First-principles data

the GaInSb₂ model was studied in VASP (mBJ), where its radiative coefficient B equals 0.240 10⁻¹⁰ cm³/s, its log10 of the direct electron Auger coefficient Cn equals -26.05 cm⁶/s and its height of the lowest X or L valley equals 0.333 eV.
Within VASP (mBJ), AlGaIn₂Sb₄ with −2% applied strain is found to have a radiative coefficient B of 1.04 10⁻¹⁰ cm³/s, a log10 of the direct hole Auger coefficient Cp of -29.71 cm⁶/s and a height of the lowest X or L valley of -0.0727 eV.
Within golden rule on k·p from HSE with spin-orbit coupling, exact exchange interpolated by composition, GaIn₃As₃P with −1.2% applied strain is found to have a radiative coefficient B of 0.803 10⁻¹⁰ cm³/s.
Within VASP (mBJ), GaIn₃Sb₄ with −2% applied strain is found to have a radiative coefficient B of 0.451 10⁻¹⁰ cm³/s, a log10 of the direct hole Auger coefficient Cp of -25.97 cm⁶/s and a height of the lowest X or L valley of 0.225 eV.
Within golden rule on k·p from HSE with spin-orbit coupling, exact exchange interpolated by composition, GaSb with −1.2% applied strain is found to have a radiative coefficient B of 3.06 10⁻¹⁰ cm³/s.
InSb with −2% applied strain was studied in VASP (HSE06, coarse mesh), where its radiative coefficient B equals 1.13 10⁻¹⁰ cm³/s, its log10 of the direct hole Auger coefficient Cp equals -26.00 cm⁶/s and its height of the lowest X or L valley equals 0.600 eV.
In₄As₃Sb with −1% applied strain was studied in VASP (mBJ), where its radiative coefficient B equals 0.107 10⁻¹⁰ cm³/s, its log10 of the direct hole Auger coefficient Cp equals -26.11 cm⁶/s and its height of the lowest X or L valley equals 0.830 eV.
Within VASP (mBJ), Ga3InAs4 at +1.8% strain is found to have a radiative coefficient B of 0.644 10⁻¹⁰ cm³/s, a log10 of the direct electron Auger coefficient Cn of -30.44 cm⁶/s and a height of the lowest X or L valley of 0.492 eV.
GaInAs₂ with −1.2% applied strain was studied in VASP (mBJ), where its radiative coefficient B equals 0.671 10⁻¹⁰ cm³/s, its log10 of the direct electron Auger coefficient Cn equals -29.72 cm⁶/s and its height of the lowest X or L valley equals 0.485 eV.
GaIn₃As₄ with −1.6% applied strain was studied in golden rule on k·p from HSE with spin-orbit coupling, exact exchange interpolated by composition, where its radiative coefficient B equals 0.843 10⁻¹⁰ cm³/s.
Ga3InSb4 at −2% strain was studied in VASP (HSE06, coarse mesh), where its radiative coefficient B equals 1.08 10⁻¹⁰ cm³/s, its log10 of the direct hole Auger coefficient Cp equals -27.16 cm⁶/s and its height of the lowest X or L valley equals 0.239 eV.